Simulation summary

r2SCAN meta-GGA run on low-density a-InGaZnO4 (ρ = 5.24 g/cm³), O atom (bonded to 1 In and 2 Ga; 2.90 Å from the defect) at interstitial H (charge -1; as H on metal; nearest metals Zn at 1.8 Å, In at 1.9 Å, In at 2.8 Å, Ga at 2.8 Å and In at 3.1 Å) (remark: not checked against measurements; a learned potential made the glass; usually not the lowest form at this charge; without the cell's charged background, about 0.2 eV higher per unit of positive charge; with the core hole its sign may differ) finished: initial-state O 1s binding-energy shift (relative to its element's mean in the defect-free film) = 0.20 eV, initial-state O 1s binding-energy shift (relative to the same atom without the defect) = -0.09 eV
B2GP-PLYP-D3(BJ)//ωB97X-D3(BJ) run on the gas-phase ion-pair formation e⁻ + i-C3F7OCH3 → (CF3)2CFOCH2⁺ + H⁻ + e⁻, parent molecule: heptafluoroisopropyl methyl ether (remark: not checked against measurements) finished: thermochemical threshold energy at 0 K = 11.60 eV
HSE06 hybrid DFT run on 4H-carborundum, point defect Rh_i, in its lowest form at each charge (remark: not checked against measurements) finished: transition level above the valence band top at a hydrostatic volume change of -1.5% (0/-1) = 1.627 eV, transition level above the valence band top at a hydrostatic volume change of +1.5% (0/-1) = 1.671 eV, transition level above the valence band top at -2% biaxial strain in the (001) plane (0/-1) = 1.370 eV, transition level above the valence band top at +2% biaxial strain in the (001) plane (0/-1) = 1.666 eV, transition level above the valence band top at -1% strain under uniaxial stress along [100] in the most favourable orientation (0/-1) = 1.592 eV, transition level above the valence band top at +1% strain under uniaxial stress along [100] in the most favourable orientation (0/-1) = 1.657 eV
rev-vdW-DF2//r2SCAN+rVV10 run on BiMe3 adsorbed on α-cristobalite SiO2(101) with 4.9 single silanols per nm², coverage 0.61 per nm², intact (remark: the same calculation in r2SCAN+rVV10 missed its lab check) finished: adsorption energy (negative if bound) = -0.40 eV